Compound; Space group; Case; Method; Remark; Result
bare Pt(111) surface; -; ordered monolayer of the thiol C2H6S (R-SH → RS* + ½ H2, R = ethyl), grafting density 5 molecules/nm², 1 per simulation cell; rev-vdW-DF2; -; "average number of bonds between adsorbate and surface, Nb 2 per molecule; mean d(S_mol–Pt_surf) 2.31 Å"
alpha-quartz germanium oxide; -; (Al_{Ge} + N_{O}) complex, charge 0, spin 1, about C1 symmetry, nucleus: O with 2 Ge at 1.74 Å, 3.05 Å from the atom with the most spin; HSE06; -; "isotropic part of the ¹⁷O hyperfine tensor -3.46 MHz; anisotropic ¹⁷O hyperfine coupling constant b (A∥ = a + 2b) -1.11 MHz; ¹⁷O quadrupole coupling constant -7.56 MHz; EFG asymmetry parameter η 0.63; N↑ − N↓ in the atom's Voronoi cell 0.011 electrons; s-orbital spin population in the atom's PAW sphere 0.001 electrons"
hafnium diboride; P6/mmm; vacancy-assisted La migration, substitutional on the Hf site, paired with a Hf vacancy, chemical potentials limited by the elemental phases or spontaneous vacancy formation, competing compounds neglected; r2SCAN; "this method missed its lab check; may not be converged with the cell's size; diffusion in real samples may be far faster"; "activation energy for diffusion including vacancy formation in the hafnium-rich limit 10.96 eV; activation energy for diffusion including vacancy formation in the boron-rich limit 7.75 eV"
Si₂Cl₆* dissociation to SiCl₂SiCl₃* + Cl* on the (10-12) face of Si-terminated NbSi₂ carrying 3.3 N(CH₃)₂ per nm²; -; surface cell area 1.53 nm²; optB88-vdW//rev-vdW-DF2; "the same calculation in rev-vdW-DF2 missed its lab check on clean surfaces' barriers; an adsorbed state may be short-lived; the layer rearranges into a higher form than its reference, and a lower one may exist; the search may have missed a lower arrangement of the layer; getting through the layer probably has a higher barrier"; ETS − EIS, with the adsorbed reactant as initial state 0.10 eV